compound & space group & system & theory & remark & result \\
\hline
rutile TiO2 & - & (100) film clamped to the lattice of RuO2, space group Pnn2, the ideal rutile cell's axes & LDA & the same calculation in r2SCAN+rVV10 missed its lab check; the cell is polar, so this may be a frozen ferroelectric's response; r2SCAN+rVV10 missed a lab check of how strain shifts anatase's soft mode; undoped rutile TiO2 comes out much too soft & a-axis soft-mode frequency 161 cm-1; soft-mode frequency ωs in the b direction 170 cm-1; frequency of the c-polarised soft phonon 206 cm-1; soft-mode share of the a-axis lattice permittivity 0.92; soft-mode fraction of the ionic dielectric constant along b 0.91; ratio of the soft-mode dielectric strength to the ionic permittivity along c 0.98 \\
non-crystalline In-Zn oxide of metal composition In:Zn = 5:1 & - & O atom (bonded to 3 In and 1 Zn; 3.14 Å from the defect) at an O vacancy holding one H (charge +1; as H on metal; the missing O was bonded to 4 In; nearest metals In at 2.2 Å, In at 2.3 Å, In at 2.5 Å, In at 2.7 Å and Zn at 2.9 Å) & r2SCAN & such values missed their lab check; a learned potential made the glass & nuclear quadrupole coupling constant C_Q of ¹⁷O 2.52 MHz; electric-field-gradient (EFG) asymmetry η 0.47 \\
bare C54-TiSi2(001) & - & reaction butanal → C4H7O* + H* (by C-H scission), 1.57 nm² cell, gas at 10 Pa & transition-state theory on rev-vdW-DF2//r²SCAN+rVV10 & this method missed its lab check on sticking probabilities; other bonds change too; the adsorbed molecule has a nearly broken bond; the slab has a lower form & Arrhenius activation energy Ea with the adsorbed state as initial state, T = 250 °C 0.57 eV; log10 of the forward rate constant from the adsorbed state (s⁻¹) at 250 °C 6.9 \\
gas-phase reaction Mo(OEt)4 → MoH(OEt)3 + MeCHO & - & - & transition-state theory on r²SCAN-D4//ωB97M-V & not checked against measurements; the saddle lies below the separated products & log10 of the high-pressure-limit rate constant in s⁻¹ at 200 °C 0.4; log10 of the high-pressure-limit rate constant in s⁻¹ at 300 °C 2.6; log10 of the high-pressure-limit rate constant in s⁻¹ at 400 °C 4.2 \\
MoO(CH2CHCH2)/Mo(111) & - & - & RPBE//rev-vdW-DF2 & the same calculation in rev-vdW-DF2 missed its lab check & E_form using solid Mo and CH4, H2O and H2 gases as references 1.59 eV \\
Mo(CO)6 on hydroxyl-covered monoclinic HfO2 (-111) with μ1-OH, bridging OH and H2O densities of 2.3, 2.3 and 2.3 nm⁻², respectively & - & non-dissociative adsorption, θ = 0.76 nm⁻² & r²SCAN+rVV10 & - & E_def(surface) 0.06 eV; adsorbate contribution to the deformation energy 0.03 eV; adsorbate-surface interaction energy E_int at the adsorbed geometry -0.76 eV; non-local dispersion part of the adsorption energy -0.42 eV \\
amorphous indium gallium zinc oxide with an atomic ratio of In:Ga:Zn = 3:1:1 & - & In atom (bonded to 7 O at 2.20 to 2.55 Å), quenched structure 2, no defects & LAK on r²SCAN geometries & such values missed their lab check, which had only other elements; a learned potential made the glass & C_Q(¹¹⁵In) 158 MHz \\
gas-phase reaction RuO4 + HOSiH2OSiH2OH → RuO3(OSiH2OSiH2OH)(OH) & - & second reactant: a molecular model of a pair of neighbouring silanols; surface modeled: silica & PBE0-D3(BJ)//ωB97X-D3(BJ) (ωB97X-V for some structures) & not checked against measurements; the new group bends back onto the metal, which a surface may not allow; a species has a lower, rearranged form & ΔH_rxn at 298 K 85.3 kJ mol⁻¹ \\
amorphous indium gallium zinc oxide with an atomic ratio of In:Ga:Zn = 1:1:2 & - & O atom (bonded to 2 In and 2 Zn; 3.94 Å from the defect) at an O vacancy holding one H (charge -1; as H on metal; the missing O was bonded to 2 Ga and 1 Zn; nearest metals Ga at 1.6 Å, Zn at 2.0 Å, In at 3.0 Å, Zn at 3.2 Å and Zn at 3.4 Å) & r2SCAN & not checked against measurements; a learned potential made the glass; it may ionize in a larger cell; metals trap two of the electrons, and in HSE06 such forms are almost never as stable as charge +1; includes a lasting rearrangement of the glass; without the cell's charged background, about 0.2 eV higher per unit of positive charge; with the core hole its sign may differ & O 1s binding energy shift in the initial-state approximation, relative to the O mean in the pristine film -0.20 eV; initial-state O 1s core-level binding energy shift relative to the same atom in the defect-free structure 0.02 eV \\
surface reaction SiCl(CH3)2_ads → Si(CH3)2_ads + Cl_ads on single-crystal Ni(111) & - & - & rev-vdW-DF2 & - & stretched Si-Cl bond length in the TS geometry (bond breaking) 2.35 Å; modulus of the imaginary harmonic frequency of the transition structure on a rigid slab 29 cm-1; net Bader charge of the adsorbate at the transition state 0.07 e; zero-point energy correction to the forward activation energy -0.02 eV \\
elementary step CH3C(CH)CH3* → CH3C(C)CH3* + H* on the Al-terminated (110) surface of γ-TiAl & - & - & r²SCAN+rVV10//rev-vdW-DF2 & not checked against measurements; the slab's lower magnetic state isn't used & ΔE_rxn (species adsorbed separately) -0.51 eV \\
low-density a-InGaZnO4 model with ρ = 5.24 g·cm⁻³ & - & Ga atom (bonded to 4 O at 1.77 to 1.93 Å), quenched structure 7, no defects & HSE06 on r²SCAN geometries & such values missed their lab check; a learned potential made the glass & NQCC C_Q for Ga-71 22.0 MHz \\
clean Ru(0001) surface & - & intact adsorbed NO, surface concentration Γ = 0.99 nm⁻² & r²SCAN on r²SCAN+rVV10 geometries & - & work function with the adsorbate present 5.36 eV \\
gaseous Zr(OMe)4(OH2) & - & name: aquatetramethoxozirconium & PBE0-D3(BJ)//ωB97X-D3(BJ) & not checked against measurements; the ion is at best metastable & adiabatic electron affinity EA_ad (anion fragments into a weakly bound complex) -0.28 eV; vertical detachment energy of the anion (weakly bound fragments) 1.46 eV \\
SiClOCH(CH2N(CH3)2)(CH3)* → SiCl* + dmap* on the Ni/Si-terminated NiSi(111) surface & - & dmap: 1-dimethylamino-2-propoxide & optB88-vdW//rev-vdW-DF2 & the same calculation in rev-vdW-DF2 missed its lab check; the saddle has no imaginary mode on a rigid slab; the barrier may be too low, as DFT didn't follow the whole path & forward barrier Ea,fwd, referenced to the adsorbed reactant 0.33 eV \\
HfO2 in the tetragonal P42/nmc structure with Be replacing 3.12% of the cations, charge-balanced by vacancies on 1.56% of the O sites & - & epitaxially strained to the (111) plane of the polar phase at 0% biaxial strain, in its own lowest-energy orientation, single Hf31BeO63 SQS & r²SCAN+rVV10 & the tetragonal cell is distorted, and is tetragonal only on average & average volume per cation 33.13 Å³; half the trace of the in-plane stress tensor (tensile positive) 1.2 GPa \\
C2H5(ads) → C2H4(ads) + H(ads) on Ni-terminated δ-Ni2Si(100) (axes b < a < c) & - & - & r²SCAN+rVV10//rev-vdW-DF2 & not checked against measurements & ΔE_rxn (species adsorbed separately) -0.14 eV \\
HfO2 with the monoclinic P21/c structure and dual cation substitution by Al (6.25%) and Nb (6.25%) & - & epitaxially strained to the (001) plane of the polar phase at -2% biaxial strain, in its own lowest-energy orientation, single Hf28Al2Nb2O64 SQS & PBEsol & not checked against measurements & mean static k value at fixed strain 18.6; static permittivity normal to the film at fixed strain, with its long axis along the film's normal and its twofold axis in the film's plane 15.8; ⟨ε∞⟩ 5.07; smallest eigenvalue of the static εr tensor at zero strain change 15.4; intermediate principal static κ at fixed strain 20.0; ε_max^S (static, largest principal value) 20.3 \\
intrinsic (111) stacking fault in compositionally disordered zinc-blende In0.75Ga0.25P & - & without solute segregation & r2SCAN & this method missed its lab check & SFE 23.6 mJ/m² \\
the Cu vacancy on fcc Cu(311) & - & ideal cut & PBEsol + transition-state theory with r²SCAN vibrations & the same calculation in r2SCAN missed its lab check on pure metals' adatoms & log₁₀(D⊥ / cm² s⁻¹) of the defect at 300 °C, perpendicular to [0-11] -8.9; log10 of the thickness–diffusivity product δD_s for surface diffusion perpendicular to [0-11] in cm³ s⁻¹ at 100 °C -25.4; log10 of the thickness–diffusivity product δD_s for surface diffusion perpendicular to [0-11] in cm³ s⁻¹ at 300 °C -19.5; log10 of the thickness–diffusivity product δD_s for surface diffusion perpendicular to [0-11] in cm³ s⁻¹ at 400 °C -17.8 \\
H interstitial in 1:3:6 (In:Ga:Zn) amorphous In-Ga-Zn oxide & - & avg. over sites & HSE06 (relaxed in HSE06) & a learned potential made the glass; not checked against measurements; the RPA puts such levels lower in energy; some of its traps are shallow in r2SCAN, and may ionise in a larger cell & (-1/+1) defect level below the bottom of the conduction band -0.40 eV; energy separation EC − ET for the +1/-1 transition, each charge state having made any downhill hop -0.41 eV \\
La- and Nb-codoped o-ZrO2 (Pca2₁), La at 6.25% and Nb at 6.25% of the cation sublattice & - & (001) film, +2% epitaxial strain, one Zr28La2Nb2O64 SQS supercell & r²SCAN+rVV10 & - & mean net Bader charge of La 2.16 e; mean net Bader charge of Zr 2.69 e; mean net Bader charge of Nb 2.86 e; mean net Bader charge of O -1.33 e \\
Si–N bond cleavage by aqueous HF2⁻ in the silicon nitride cluster model Si(NH2)2F-NHSiH3 & - & associative pathway, 3 additional explicit waters, etchant concentration 1 mol/L & ωB97M-V/SMD//B3LYP-D4 & this method missed its lab check; probably overstates the barrier, as another protonated group would leave first; another path, with a much lower barrier, may be taken instead; ωB97M-V's Si-N barriers are far below those from measured etch rates & ΔE‡_elec(gas) contribution to ΔG‡ (25 °C) 21.1 kJ mol⁻¹; continuum solvation term of the activation Gibbs energy ΔG‡ at 25 °C 25.6 kJ mol⁻¹; zero-point correction to the Gibbs free energy barrier at 25 °C -3.4 kJ mol⁻¹; thermal enthalpy contribution to the Gibbs free energy of activation at 25 °C -4.0 kJ mol⁻¹; entropic contribution (−TΔS‡) to the Gibbs free energy of activation at 25 °C 13.3 kJ mol⁻¹ \\
the gas-phase dissociative electron attachment e⁻ + MgCl(NHMe) → Mg(NHMe) + Cl⁻ & - & - & CCSD(T)//ωB97X-D3(BJ) & not checked against measurements & minimum energy thermochemically required for the reaction at 0 K 1.33 eV \\
amorphous Al2O3 with 7.2 OH per nm² & - & reaction [C6H6N]* + Mo(NtBu)2(NMe2)2 → NMe2* + [C6H6N]Mo(NtBu)2(NMe2) (Mo(NtBu)2(NMe2)2 = bis(tert-butylimido)bis(dimethylamido)molybdenum) at a full inhibitor layer of aniline (bound by aniline + OH* → C6H6N* + H2O; 4.5 per nm²), 1.11 nm² cell & ωB97M-V//r²SCAN+rVV10 & not checked against measurements; a surface atom is drawn up, over an unknown barrier; one patch of a glass that a learned potential made; the slab has a lower form & reaction energy from the separated reactants to the separated products 3.71 eV \\
L12-ordered CuAu3 & - & r2SCAN lattice parameters and atomic positions & PBEsol & - & ballistic conductance per unit area across the (001) plane 0.682 ×10¹⁵ S/m²; ballistic conductance per unit area across the (110) plane 0.715 ×10¹⁵ S/m²; ballistic conductance per unit area across the (111) plane 0.696 ×10¹⁵ S/m² \\
surface reaction CH3_ads → CH2_ads + H_ads on single-crystal Ir(211) & - & - & harmonic transition-state theory on r²SCAN+rVV10//rev-vdW-DF2 & the same calculation in rev-vdW-DF2 missed its lab check on barriers & log10 k_fwd (s⁻¹) at 200 °C 12.2; log10 k_fwd (s⁻¹) at 300 °C 12.4; log10 k_fwd (s⁻¹) at 400 °C 12.5; log10 of the site-normalized backward rate constant in s⁻¹ at unit coverages, 300 °C 7.6 \\
substitutional H at the O site in an amorphous HfO2 stack between TiN(001) electrodes with 5.2 extra O/nm² & - & N = 8.6×10¹³ cm⁻², 2.6 Å from the electrode's outermost plane at interface 1, site with 1 Hf and 1 Ti bonds & PBEsol & one site in one model; the defect moves or rebonds away from this site & number of electrons the electrode gains from the defect, from Bader analysis 1.07; QTAIM atomic charge of H 0.59 e \\
fcc Rh(111)/hcp Ru(0001) (4 atomic layers)/fcc Rh(111) stack & - & listed from the bottom up, strained by up to 0.4%, close-packed rows parallel, the two leads twinned & RPBE & the same calculation in r2SCAN missed its lab check; an idealized interface & thermodynamic work of adhesion, Ru/upper Rh interface 4.25 J/m² \\
alpha-quartz SiO2 & P3221, #154 & Zr(Si)–H(i) pair, charge 0, spin 1/2, about C1 symmetry, nucleus: H with 1 O at 0.98 Å, part of the defect, 2.86 Å from the atom with the most spin & r²SCAN on HSE06 geometries & this charge is never the stable one & A_iso(¹H) 66.0 MHz; ¹H anisotropic hyperfine constant b (A∥ = a + 2b) 2.09 MHz; ∫(ρ↑ − ρ↓) dV over the atom's Voronoi cell 0.026 electrons \\
gas-phase dissociative ionization e⁻ + InBr3(PMe3) → InBr3 + PMe3⁺ + 2 e⁻ & - & - & r²SCAN-D4//ωB97X-D3(BJ) & not checked against measurements & minimum energy thermochemically required for the reaction at 0 K 8.99 eV \\
an isolated pair of neutral Zn and Hf atoms & - & lowest electronic state found, spin-unrestricted & scalar-relativistic r²SCAN & spin-contaminated, so the true ground state's may differ & net number of unpaired spins at a separation of 0.35 Å 2; net number of unpaired spins at a separation of 2.2 Å 2; net number of unpaired spins at a separation of 2.4 Å 2 \\